Simulation summary

RPBE ΔSCF on r2SCAN+rVV10 geometries run on pristine Al(111), W atom (in F4W; bonded to 4 F, and to Al of the surface) of the adsorbed product of the step WF5* → WF4* + F* (earlier: WF6 dissociates at its bond to F), surface coverage 0.91 nm⁻² (remark: not checked against measurements; not fully relaxed in its magnetic state; may be in another magnetic state; the product may have lower forms; less sure for a transition metal in a compound) finished: W 4f7/2 BE shift from W with 6 bonded F neighbors in WF6 vapor (WF of the adsorbate-free surface added) = -9.18 eV